First-principles data

Crystal, System, Theory, Remark, Areal density of contacts from the film's Hf to the electrode's Ti [per nm²], Shortest length of contacts from the film's Hf to the electrode's Ti [Å], Mean length of contacts from the film's Hf to the electrode's Ti [Å]
shorted metal-ferroelectric-metal structure of Pca2_1 Hf0.5Zr0.5O2(001) with Ti-terminated TiN(111) as top and bottom electrodes, "4 cation planes thick, ordered alloy, rock-salt TiN strained to fit the film, abrupt single-domain model, polarization counted from cubic fluorite, polarity named as it started, at the interface that the polarization points away from", r2SCAN+rVV10, "not checked against measurements; the film didn't stay uniform, so its phase and any polarization are only the starting ones; the film reconstructed here", 12.6, 2.88, 3.37